Calculated properties

According to DFT (LDA), VMo2PtSe8 in P2/m (remark: doubtful: it includes the strain energy of another functional's geometry) has a formation energy from the elements of -0.41 eV atom⁻¹.

According to HSE06+D3(BJ), C12H18Cd2Cl4N6Se2 in P-1 has a formation energy from the elements of -0.24 eV atom⁻¹.

At the SevenNet-l3i5 (machine-learned potential) level, Pb5Ge3O8 in I4mm shows a formation energy from the elements of -1.11 eV atom⁻¹.

At the SevenNet-0 (machine-learned potential) level, Y2GdScS6 in C2/m shows a formation energy from the elements of -2.03 eV atom⁻¹.

At the DFT-PBEsol level, TaRu2Al6 in Fmmm shows a formation energy from the elements of -0.35 eV atom⁻¹.

According to PET-OMat-S (machine-learned potential), Ru3Co2Al5 in R-3m has a formation energy from the elements of -0.63 eV atom⁻¹.

According to DFT (LDA), URuGa5 in P4/mmm (remark: not the ground state; doubtful) has a formation energy from the elements of -0.31 eV atom⁻¹.

According to hybrid DFT (HSE06), Y2CoCuO6 in R-3 (remark: doubtful: it includes the strain energy of another functional's geometry) has a formation energy from the elements of -2.28 eV atom⁻¹.

According to DFT (r2SCAN), ordered Mg0.5Hg0.5MnTe2 in R3m (remark: not the ground state) has a formation energy from the elements of -0.59 eV atom⁻¹.

At the DFT (LDA) level, Y3Pt2Ni3 in P-62m shows a formation energy from the elements of -0.72 eV atom⁻¹.

According to rev-vdW-DF2, ZnSn3O4 in P4mm has a formation energy from the elements of -1.36 eV atom⁻¹.

According to MACE-MPA-0 (machine-learned potential), CoAg4Cu3 in P3m1 has a formation energy from the elements of 0.21 eV atom⁻¹.

At the PET-OMAD-S (machine-learned potential) level, Sc5In2N7 in C2/m (C2/m order with 33% unlike pairs) shows a formation energy from the elements of -1.43 eV atom⁻¹.

According to RPA@r2SCAN, Hf4MgGaN2 in P-6m2 has a formation energy from the elements of -0.99 eV atom⁻¹.

At the DFT-PBEsol level, Fe3Co4Pd3 in P3m1 shows a formation energy from the elements of 0.14 eV atom⁻¹.

At the DFT-PBEsol level, Cu2NCl in P-6m2 (remark: doubtful: it includes the strain energy of another functional's geometry) shows a formation energy from the elements of 0.46 eV atom⁻¹.

At the DFT (r2SCAN) level, Ru2Co3Ni2 in R3m (remark: not the ground state) shows a formation energy from the elements of 0.17 eV atom⁻¹.

According to MACE-MPA-0 (machine-learned potential), CaNiGa6 in P4/mmm has a formation energy from the elements of -0.37 eV atom⁻¹.

According to AM05, CoNi2In in I-4m2 (remark: doubtful: it includes the strain energy of another functional's geometry) has a formation energy from the elements of 0.10 eV atom⁻¹.

According to MACE-MPA-0 (machine-learned potential), MgLa3Fe in Pm-3m has a formation energy from the elements of -0.02 eV atom⁻¹.

According to PET-OMat-S (machine-learned potential), SnSiGe2 in Amm2 has a formation energy from the elements of 0.07 eV atom⁻¹.

At the DFT (LDA) level, NbSnTe4 in C2/m (remark: doubtful: it includes the strain energy of another functional's geometry) shows a formation energy from the elements of -0.23 eV atom⁻¹.

At the DFT (LDA) level, ZnAs2 in Pna21 (remark: doubtful: it includes the strain energy of another functional's geometry) shows a formation energy from the elements of -0.08 eV atom⁻¹. When ZnAs2 (P21/c) is measured, the formation enthalpy is -7.6 kcal/mol (298 K).

At the SevenNet-0 (machine-learned potential) level, RbMnC3N3 in Fm-3m shows a formation energy from the elements of -0.21 eV atom⁻¹.

At the optB88-vdW level, La4In3 in R-3 shows a formation energy from the elements of -0.44 eV atom⁻¹.

At the MACE-MPA-0 (machine-learned potential) level, ordered CaHf0.25Zr0.75S3 in Pm shows a formation energy from the elements of -1.74 eV atom⁻¹.

According to hybrid DFT (HSE06), PdNi8CuSn2 in P3m1 has a formation energy from the elements of 0.03 eV atom⁻¹.

According to MACE-MPA-0 (machine-learned potential), InGa2BN4 in P-4m2 has a formation energy from the elements of -0.27 eV atom⁻¹.

At the SCAN level, In8NAs7 in R3 (remark: doubtful: it includes the strain energy of another functional's geometry) shows a formation energy from the elements of -0.13 eV atom⁻¹.

At the hybrid DFT (HSE06) level, Pb3BiO6 in R-3 (remark: doubtful: it includes the strain energy of another functional's geometry) shows a formation energy from the elements of -0.89 eV atom⁻¹.

At the r2SCAN+D3(BJ) level, VW3Se6Te2 in P-6m2 shows a formation energy from the elements of -0.53 eV atom⁻¹.

According to SevenNet-0 (machine-learned potential), GdY3Lu4O12 in Pm has a formation energy from the elements of -3.58 eV atom⁻¹.